DFT results

Compound, System, Theory, Remark, Charge state of lowest formation energy over the whole Si band gap [e]
substitutional As at the Si dangling-bond position (2 Si + 1 O back bonds) near HfSiO4/Si(001), "0.6 Å into the Si from interface 2, the lower (001) face of Si against HfSiO4", hybrid DFT (HSE06), one site in one model; shallow levels aren't counted, 0.00